triclinic BeB9O13(OH)3 (P1, No. 1) was studied in r2SCAN meta-GGA, where its Debye sound velocity equals 7.48 km/s, its max. P-wave velocity VP over all directions equals 12.07 km/s, its lowest elastic wave velocity along any direction equals 5.96 km/s, its polycrystalline acoustic impedance equals 31.5 MRayl and its κ_min (Cahill, 300 K) equals 1.96 W/mK.
Within r2SCAN+rVV10, monoclinic Zn2SnSiN4 (Pc, No. 7) is found to have a Debye sound velocity of 4.38 km/s, a max. P-wave velocity VP over all directions of 7.81 km/s, a lowest elastic wave velocity along any direction of 3.60 km/s, a polycrystalline acoustic impedance of 42.5 MRayl and a κ_min (Cahill, 300 K) of 1.29 W/mK.